Formula  Symmetry  Case  Theory  Remark  Result
4H-SiC  -  Mg_Si-Si_C associate, 4H polytype, charge +1, spin 1/2, on the hexagonal site of Si and the quasi-cubic site of C, about Cs symmetry, nucleus: Si with 3 Si at 2.30 to 2.47 Å, 2 C at 2.31 to 2.33 Å and 1 Mg at 2.46 Å, part of the defect and with the most spin  HSE06  this charge is never the stable one  Voronoi spin population of the atom 0.182 electrons; s-orbital spin population in the atom's PAW sphere -0.005 electrons; spin-up minus spin-down p occupation in the atom's PAW sphere 0.053 electrons; d-orbital spin population in the atom's PAW sphere 0.025 electrons
hexagonal La2O3  -  Cr_La defect, charge 0, spin 3/2, about Cs symmetry, nucleus: Cr with 4 O at 1.86 to 1.94 Å, part of the defect and with the most spin  r2SCAN on HSE06 geometries  -  Voronoi spin population of the atom 2.729 electrons
rutile SnO2  P4_2/mnm, no. 136  Nb_Sn-Zn_Sn associate, charge +1, spin 1, about C1 symmetry, nucleus: Sn with 6 O at 2.02 to 2.21 Å, 3.69 Å from the atom with the most spin  HSE06  -  Voronoi spin population of the atom -0.007 electrons; s-orbital spin population in the atom's PAW sphere -0.003 electrons; spin-up minus spin-down p occupation in the atom's PAW sphere -0.006 electrons; d-orbital spin population in the atom's PAW sphere -0.003 electrons; f-orbital spin population in the atom's PAW sphere 0.001 electrons
zinc-blende InP  -  Au_In defect, charge +1, spin 3/2, about Td symmetry, nucleus: In with 4 P at 2.56 Å, 7.22 Å from the atom with the most spin, mean of 12 alike  HSE06  the ground state is unsure  Voronoi spin population of the atom -0.001 electrons; s-orbital spin population in the atom's PAW sphere -0.001 electrons; spin-up minus spin-down p occupation in the atom's PAW sphere -0.002 electrons; d-orbital spin population in the atom's PAW sphere 0.001 electrons
HfO2  Pca21  Sr on Hf's site next to Ta on Hf's site, charge -2, spin 1/2, about C1 symmetry, nucleus: Hf with 7 O at 2.04 to 2.26 Å, 3.46 Å from the atom with the most spin  PBEsol on HSE06 geometries  the electron may be partly the host's own  Voronoi spin population of the atom 0.009 electrons
baddeleyite (ZrO2)  -  Ir_Zr defect, charge -2, spin 1/2, about C1 symmetry, nucleus: Zr with 7 O at 2.05 to 2.34 Å, 3.63 Å from the atom with the most spin  r2SCAN on HSE06 geometries  this charge is never the stable one  Voronoi spin population of the atom 0.008 electrons
diamond-cubic Ge  Fd-3m  Ga on Ge's site next to a vacancy of Ge, at the measured lattice, charge -2, spin 1/2, about Cs symmetry, nucleus: Ge with 4 Ge at 2.45 to 2.47 Å, 4.3 Å from the atom with the most spin, mean of 2 alike  DD-PBE0 on HSE06 geometries  probably depends on the cell's size; sensitive to the k-mesh  Voronoi spin population of the atom 0.031 electrons
diamond cubic Si  -  Be_i defect, charge +1, spin 1/2, about D3d symmetry, nucleus: Si with 4 Si at 2.35 to 2.36 Å, 5.25 Å from the atom with the most spin, mean of 6 alike  HSE06  -  Voronoi spin population of the atom 0.005 electrons; s-orbital spin population in the atom's PAW sphere 0.001 electrons; spin-up minus spin-down p occupation in the atom's PAW sphere 0.001 electrons
ZrHfO4  Pc, no. 7  N_O-N_O associate, polar orthorhombic phase, Hf and Zr in alternate (001) planes, charge -1, spin 1/2, on the O site with 2 Hf and 1 Zr at a mean 2.11 Å and the O site with 2 Hf and 2 Zr at a mean 2.19 Å, about C1 symmetry, nucleus: Hf with 1 N at 2.10 Å and 6 O at 2.11 to 2.25 Å, 2.1 Å from the atom with the most spin  HSE06  this charge is never the stable one  Voronoi spin population of the atom 0.000 electrons; s-orbital spin population in the atom's PAW sphere -0.001 electrons; d-orbital spin population in the atom's PAW sphere -0.003 electrons
HfSiO4  I4_1/amd, no. 141  Al_Si-La_Hf associate, charge -1, spin 1/2, about C1 symmetry, nucleus: Si with 4 O at 1.62 to 1.64 Å, 2.95 Å from the atom with the most spin  PBEsol on HSE06 geometries  -  Voronoi spin population of the atom 0.000 electrons
zinc-blende GaP  -  Li_Ga defect, charge -1, spin 1/2, about C3v symmetry, nucleus: Ga with 4 P at 2.33 to 2.38 Å, 6.01 Å from the atom with the most spin, mean of 3 alike  r2SCAN on HSE06 geometries  -  Voronoi spin population of the atom 0.009 electrons
sapphire (Al2O3)  -  Hf_Al-O_i associate, charge +2, spin 1/2, about C1 symmetry, nucleus: O with 1 O at 1.35 Å, 1 Al at 1.78 Å and 1 Hf at 2.45 Å, part of the defect and with the most spin  r2SCAN on HSE06 geometries  -  Voronoi spin population of the atom 0.450 electrons
wurtzite AlN  P63mc  Ag on Al's site, charge 0, spin 1, about C1 symmetry, nucleus: Ag with 4 N at 2.12 to 2.17 Å, part of the defect, 2.17 Å from the atom with the most spin  r2SCAN on HSE06 geometries  -  Voronoi spin population of the atom 0.467 electrons
zinc-blende GaAs  F-43m  interstitial Ir, charge +2, spin 1/2, about Cs symmetry, nucleus: Ga with 4 As at 2.46 to 2.47 Å, 4.14 Å from the atom with the most spin  HSE06  -  Voronoi spin population of the atom 0.020 electrons; s-orbital spin population in the atom's PAW sphere 0.006 electrons; spin-up minus spin-down p occupation in the atom's PAW sphere 0.014 electrons; d-orbital spin population in the atom's PAW sphere 0.001 electrons
zircon (ZrSiO4)  -  N_O-N_O associate, charge +1, spin 1/2, about C1 symmetry, nucleus: Si with 3 O at 1.60 to 1.61 Å and 1 N at 1.78 Å, 1.78 Å from the atom with the most spin  PBEsol on HSE06 geometries  a lower, rearranged state exists  Voronoi spin population of the atom 0.012 electrons
cubic diamond (C)  -  Al_C-S_C associate, charge 0, spin 1/2, about Cs symmetry, nucleus: C with 4 C at 1.51 to 1.58 Å, 2.43 Å from the atom with the most spin, mean of 2 alike  r2SCAN on HSE06 geometries  -  Voronoi spin population of the atom 0.011 electrons
zinc-blende SiGe  -  Mn_Si defect, an ordered alloy, charge 0, spin 3/2, about C3v symmetry, nucleus: Ge with 3 Si at 2.37 to 2.40 Å and 1 Mn at 2.51 Å, 2.51 Å from the atom with the most spin, mean of 3 alike  DD-PBE0 on HSE06 geometries  may be spin-contaminated; sensitive to the k-mesh  Voronoi spin population of the atom -0.142 electrons
cubic Y2O3  -  Ca_Y-F_O associate, charge -1, spin 1/2, on the Y site with 6 O at a mean 2.28 Å, about C1 symmetry, nucleus: Y with 6 O at 2.24 to 2.38 Å, 3.82 Å from the atom with the most spin  r2SCAN on HSE06 geometries  -  Voronoi spin population of the atom 0.134 electrons
c-BN  -  Ti_B defect, charge 0, spin 1/2, about D2d symmetry, nucleus: Ti with 4 N at 1.85 Å, part of the defect and with the most spin  DD-PBE0 on HSE06 geometries  -  Voronoi spin population of the atom 0.842 electrons